Calculated properties

Formula & Space group & System & Theory & Remark & Result \\
\hline
triclinic Au2AlAsS4 & P1, No. 1 & - & LDA & - & theoretical band gap 1.36 eV \\
trigonal Ba2NiPdO6 & P-3m1, No. 164 & - & r2SCAN+rVV10 & doubtful: the cell and its end members may not have kept one structure & enthalpy of mixing ΔH_mix from the P63/mmc end members BaNiO3 and BaPdO3 3.478 meV atom⁻¹ \\
orthorhombic Fr2Cd2BrCl5 & Amm2, No. 38 & - & PBEsol & - & formation energy -1.50 eV/atom \\
monoclinic SnSi3Ge2N8 & Pm, No. 6 & - & LDA & - & directionally averaged hole effective mass (harmonic mean) 1.194 m0; enthalpy of mixing ΔH_mix from the Pm end members SnSi5N8 and SnGe5N8 10.35 meV atom⁻¹ \\
orthorhombic CuGaSSe & I2_12_12_1, No. 24 & - & MACE-MPA-0 (machine-learned potential) & - & volume per atom 20.9 Å^3/atom \\
orthorhombic Ti3MoSi2 & Fmm2, No. 42 & - & HSE06 & - & formation energy -0.69 eV/atom \\
rhombohedral Zn5S2Se2Te & R3m, No. 160 & - & LDA & - & volume per atom 21.6 Å^3/atom \\
trigonal SnSi2 & P3m1, No. 156 & +2.4% (0001) biaxial strain & r2SCAN0 & - & theoretical min. direct gap 1.240 eV \\